Computed values

CuNb₂CS₂ [P3m1, no. 156] / DFT-PBEsol / electronic DOS in a window of about ±0.2 eV centered on the Fermi energy: 0.279 states/eV per atom / directionally averaged bare plasma frequency: 3.903 eV / ω_p (basal plane): 4.621 eV / intraband plasma energy for polarisation parallel to the c axis: 1.733 eV / ⟨ρλ⟩ (orientational average): 18.23 10⁻¹⁶ Ω m² / ρλ perpendicular to the c-axis: 13.23 10⁻¹⁶ Ω m²
Bi₃Eu₂ [Immm, no. 71] / DFT-HSE06 / electronic DOS in a window of about ±0.2 eV centered on the Fermi energy: 0.375 states/eV per atom / electron spin polarization in an energy window around E_F: 3.27 % / highest spin moment of any atom: 7.003 μ_B
InLiTiZr [P4mm, no. 99] / DFT (LDA) / electronic DOS in a window of about ±0.2 eV centered on the Fermi energy: 0.547 states/eV per atom
SnCuY₂ [P4/mmm, no. 123] / DFT-r2SCAN / electronic DOS in a window of about ±0.2 eV centered on the Fermi energy: 0.832 states/eV per atom / average band velocity magnitude at E_F: 3.074 10⁵ m/s / directionally averaged bare plasma frequency: 3.614 eV / ω_p (basal plane): 3.669 eV / intraband plasma energy for polarisation parallel to the c axis: 3.502 eV / ⟨ρλ⟩ (orientational average): 15.51 10⁻¹⁶ Ω m²